Computed values

h-BN [P63/mmc], N on B's site next to a vacancy of B, at the measured lattice, charge +1, spin 1, about C2v symmetry, nucleus: B with 3 N at 1.42 to 1.44 Å, 2.5 Å from the atom with the most spin, mean of 2 alike by r2SCAN on HSE06 geometries (remark: in a test radical the isotropic part was over 25% off the all-electron value) => ¹¹B isotropic HFCC -1.22 MHz, ¹¹B anisotropic hyperfine constant b (A∥ = a + 2b) -0.58 MHz